half-Heusler MgNiSb
functional: r²SCAN
computed band gap: 0.0 eV

AgNiVO4 (space group Pnma, orthorhombic)
functional: r²SCAN+rVV10
formation energy: -1.7 eV/atom